We ran RPBE ΔSCF on r2SCAN+rVV10 geometries on a surface Ni atom (bonded to 4 Si, and to Cl of the adsorbate; 0.2 Å above the adsorbate-free surface's top heavy atom) beside reacted GaCl3 (split into Cl2Ga (on Ni and Si) and Cl (on Si)) on clean NiSi(010) (Pnma setting, b the shortest axis) (surface coverage 0.89 nm⁻²) (remark: its lab check passed, but had no case like this; the thin slab distorts; the surface is metastable, as it has a lower form; other products may be lower) and found that its core-level Ni 2p3/2 binding-energy shift (relative to the substrate's own line) is -0.89 eV.